Calculated properties

monoclinic HfZrPd3 in C2/m, monoclinic by r²SCAN → product of resistivity and electron mean free path along the least favourable axis 25.9 ×10⁻¹⁶ Ω m²
monoclinic Ca2Pt6P in C2/m, monoclinic by r²SCAN → closest Pt–P contact distance 2.35 angstrom, closest Ca–Pt contact distance 2.91 angstrom
Ba4HfTi3O12 in I4mm by GW (G0W0@r2SCAN) → quasiparticle residue at the top of the valence band 0.74, quasiparticle residue at the bottom of the conduction band 0.75, theoretical energy gap including spin-orbit interaction 3.85 eV
MgPH in C2 by r²SCAN → mean atomic volume 17 A^3/atom
ScSe2I2 in P-1 by r2SCAN+rVV10 → E_form -1.0 eV per atom
rhombohedral Ca2Pd6GeB in R-3m, rhombohedral by r²SCAN → theoretical Eg 0.0 eV
trigonal SrNiIrO6 in P312, trigonal by r2SCAN+U → E_form -1.4 eV per atom
Ta3Te4S2 in P3m1 by r2SCAN+rVV10 → average Bader volume per Ta atom 15.0 Å3, average Bader volume per Te atom 32.1 Å3, average Bader volume per S atom 27.2 Å3